First-principles data

wurtzite CdS [P63mc], manganese dopant on a cadmium site (Mn_Cd), dopant: Mn, 25% by LDA+U → total spin moment ms of the cell 5 μ_B, largest single-site spin moment (m_max) 4.236 μ_B
Ni2Cu5 [C2/m] by MEAM (force field) → G_VRH 62.03 GPa, Hill-averaged Young's modulus 164.2 GPa
CuPt-ordered GaAlAs2 [R3m], (11-20) surface, 4.1 Å film by GGA-PBE → VBM depth below vacuum 5.44 eV
O1-NiO2, 2D form, 3L by HSE06 → conduction band minimum below the vacuum level 7.00 eV